crystal & symmetry & case & functional & remark & specific surface energy [J/m2] \\
\hline
V3Rh2Pt & #123 & (110) face, 7.6 Å film & r²SCAN+rVV10+SOC & - & 3.2 \\
Co2PtNi3 & #38 & (010) face, 6.4 Å film & HSE06 hybrid DFT & doubtful: it includes the strain energy of another functional's geometry & 1.7 \\